| crystal | space group | method | Debye characteristic temperature from elastic data [K] |
|---|---|---|---|
| Ca$_{3}$Mg$_{2}$In$_{2}$ | Immm | PBEsol | 278.5 |